Computed values

Within HSEsol, CoCuAg8 in Cmmm (remark: not the ground state) is found to have a calculated band gap of 0.00 eV.

LuScAu2O6 in P2/m was studied in SevenNet-0 (machine-learned potential), where its VRH shear modulus G equals 38.94 GPa, its modulus of elasticity (Hill average) equals 105.4 GPa, its Hill-averaged Poisson ratio equals 0.354, its longitudinal wave speed c_L in a polycrystal equals 4.478 km s⁻¹, its isotropic aggregate V_S equals 2.130 km s⁻¹ and its Debye temperature (elastic) equals 297.9 K.